Simulation summary

| crystal | space group | case | functional | density of states within about 0.2 eV of the Fermi level [states/eV per atom] | spin polarisation near the Fermi level [%] | largest spin moment on one atom [μB] |
|---|---|---|---|---|---|---|
| Pt2PdNi6 | P42/mnm | (100) slab, 15.3 Å film | DFT (r2SCAN) | 0.966 | -70.14 | 1.101 |